With DFT (LDA), we obtain for tetragonal SnSi3 (P-4m2) (remark: doubtful: it includes the strain energy of another functional's geometry) a formation energy of 0.12 eV atom⁻¹.

Calculations on monoclinic Co2Ir3W (C2/m) with MACE-MPA-0 (machine-learned potential) yield a bulk modulus K of 284 GPa.

With DFT-r2SCAN, we obtain for tetragonal Al3Ni2Co (P4/mmm) an elastic modulus C33 of 231.1 GPa, an elastic modulus C44 of 143.1 GPa, a Voigt-Reuss-Hill Poisson ratio ν_VRH of 0.274, a polycrystalline longitudinal sound velocity of 7.137 km s⁻¹, an isotropic aggregate VS of 3.982 km s⁻¹ and a Debye temperature from elastic wave velocities of 583.7 K.

Calculations on monoclinic AuY4AsSe2 (P2/m) with DFT-PBEsol yield an electronic density of states near the Fermi level (within about 0.4 eV) of 0.520 states/eV per atom.

With DFT-PBEsol, we obtain for rock-salt sodium fluoride (+1.6% isotropic strain within the (001) plane) a static dielectric constant κ of 5.6. Experiment gives unstrained NaF (Fm-3m) a static permittivity of 5.05.

With mBJ, we obtain for cubic perovskite NiTlF3 (Pm-3m) a magnetic moment per atom of 0.00 μB per atom. In the lab, NiTlF3 (6H, P63/mmc) shows a saturation moment per atom of 0.084 μB (77 K).

With DFT-HSE06, we obtain for tetragonal ZnNiC4N4 (P42/mcm) (at 3 GPa) a computed band gap Eg of 5.29 eV.

With r2SCAN+D3(BJ), we obtain for orthorhombic Al2B4N3As3 (Amm2) an atomic volume of 14.5 Å³ per atom.